DFT results

PET-OMat-S (machine-learned potential) run on AcCsSeTe [R3m], -1.6% [0001] uniaxial strain finished: volume per atom = 43 Å³/atom
PET-OMat-S+D3(BJ) (machine-learned potential) run on Si2TeS3 [Cm] (remark: doubtful: the cell and its end members may not have kept one structure) finished: alloy formation enthalpy from the Ibam parent compounds SiS2 and SiTe2 = 27.93 meV per atom
HSE12s run on HfMg2S3O [Cm] finished: computed lowest direct bandgap = 3.478 eV, direction-averaged hole mass mh (harmonic mean) = 0.629 m₀, G_Hill = 25.56 GPa, modulus of elasticity (Hill average) = 63.56 GPa, ν_VRH = 0.243, speed of sound (longitudinal, polycrystalline) = 4.442 km s⁻¹
TM run on MgCu5 [P-62m] finished: density of states N(E) averaged over approximately EF ± 0.2 eV = 0.300 states/eV per atom
HSE03 run on InGa intermetallic [P-6m2] finished: density of states N(E) averaged over approximately EF ± 0.2 eV = 0.385 states/eV per atom, average electron speed at the Fermi level = 16.10 10⁵ m/s
HSE run on C15b SnCu4Mg, (001) biaxial strain, ε = -1% finished: density of states N(E) averaged over approximately EF ± 0.2 eV = 0.121 states/eV per atom, strain energy = 1.594 meV per atom, average in-plane normal stress (+ tensile, − compressive) = -1.868 GPa
GGA-PBEsol run on cesium potassium zinc phosphide (Cs2K2ZnP2) [R-3m] finished: volume per atom = 37 Å³/atom
MACE-MPA-0 (machine-learned potential) run on CoRh3Sn8 [P422] finished: volume per atom = 20 Å³/atom
PET-OMAD-S (machine-learned potential) run on Mg3Ir2RhAl3 [P-62m] finished: volume per atom = 15 Å³/atom
HSE run on Cs2MoOBr5 [I4mm] (remark: without LO-TO splitting) finished: highest-frequency Γ mode without LO–TO splitting = 1022 cm^-1
HSE run on yttrium tantalum oxide (YTaO4) [P4/nbm] finished: computed energy gap = 5.9 eV; vs measured: YTaO4 (phase not stated): optical gap 5.0 eV (luminescence excitation spectrum)
r²SCAN run on PtPd5 intermetallic [P-6m2] finished: calculated density = 13.38 g/cm3, mean nearest-neighbour distance = 2.739 angstrom, unit-cell parameter a = 2.739 angstrom, unit-cell parameter c = 13.90 angstrom, average nearest-neighbor distance at the 12-coordinate Pd site = 2.770 angstrom
vdW-DF3-opt2 run on barium nickel fluoride (BaNiF6) [R-3m], -1% [1-100] uniaxial strain finished: strain energy = 0.343 meV per atom, longitudinal stress in uniaxial tension (+) or compression (−) = -0.835 GPa
SevenNet-l3i5+D3(BJ) (machine-learned potential) run on Mg5SSe4 [R3m] finished: volume per atom = 25 Å³/atom
OFR2 run on indium aluminum antimonide (InAl4Sb5) [Cm] finished: volume per atom = 30 Å³/atom
GGA-PBEsol run on yttrium indium fluoride (YInF4) [C2/c] finished: volume per atom = 19 Å³/atom
AM05 run on Ta2Ru [P-3m1] finished: density of states N(E) averaged over approximately EF ± 0.2 eV = 0.408 states/eV per atom
r²SCAN run on AlB7N8 [P3m1], +1% biaxial strain in the (0001) plane finished: εzz (z normal to the (0001) plane) = -0.154 %
MACE-MPA-0 (machine-learned potential) run on barium lanthanum nickel oxide (BaLaNiO4) [I4mm] finished: softest optical mode frequency at q = 0 (negative if unstable) = 87.60 cm^-1
GGA-PBEsol run on Y2Zr2Ag [I4/mmm] finished: formation energy per atom = -0.1 eV per atom
PET-MAD-S 1.6 (machine-learned potential) run on cesium thallium fluoride (Cs3TlF4) [R3m] finished: C44 = 10.60 GPa, ν_VRH = 0.319, speed of sound (longitudinal, polycrystalline) = 2.514 km s⁻¹, isotropic aggregate VS = 1.295 km s⁻¹, ΘD (elastic) = 145.1 K
r²SCAN run on InBN2 [P-4m2], (110) biaxial strain, ε = -1.5% finished: volume per atom = 10 Å³/atom
GGA-PBEsol run on La3YO [Pm-3m], on the lattice of La3InO finished: electrical resistivity at 300 K = 29 μΩ-cm
revTPSS run on Ir2Si [P-62m] (remark: doubtful: it includes the strain energy of another functional's geometry) finished: formation energy per atom = -0.4 eV per atom
optB88-vdW run on potassium niobium chloride (KNbCl6) [R-3], P = 8 GPa finished: volume per atom = 21 Å³/atom
HSE run on RbVOBr3Cl [P1] finished: formation energy per atom = -1.6 eV per atom
GGA-PBEsol run on copper platinum fluoride (CuPtF6) [R-3], -2% [0001] uniaxial strain finished: softest optical mode frequency at q = 0 (negative if unstable) = 123.6 cm^-1
r2SCAN-L run on zirconium nickel phosphide (ZrNi6P4) [P-6m2] (remark: doubtful: it includes the strain energy of another functional's geometry) finished: formation energy per atom = -0.6 eV per atom
HSE run on lead oxide (PbO2) [I4/m], -3% [110] uniaxial strain finished: unit-cell parameter c = 3.360 angstrom, calculated density = 7.702 g/cm3, mean nearest-neighbour distance = 2.148 angstrom, smallest first-neighbour distance of lead = 2.136 angstrom, distance from Pb to its farthest first-shell neighbor = 2.202 angstrom, mean transverse strain ε_trans = 0.960 %; vs measured: unstrained PbO2 (P42/mnm): density 9.3 g/cm³
r²SCAN run on PtAl5 intermetallic [P-3m1], with the lattice vectors of NiAl5 finished: softest optical mode frequency at q = 0 (negative if unstable) = 79.69 cm^-1
GGA-PBEsol run on SnV4N2O [P-6m2] finished: C33 = 327.1 GPa, C44 = 58.97 GPa, ν_VRH = 0.402, speed of sound (longitudinal, polycrystalline) = 6.109 km s⁻¹, isotropic aggregate VS = 2.473 km s⁻¹, ΘD (elastic) = 376.3 K
PET-OMat-S (machine-learned potential) run on GaInPSb [P3m1], (0001) biaxial strain, ε = -3% finished: strain energy = 11.19 meV per atom, average in-plane normal stress (+ tensile, − compressive) = -2.135 GPa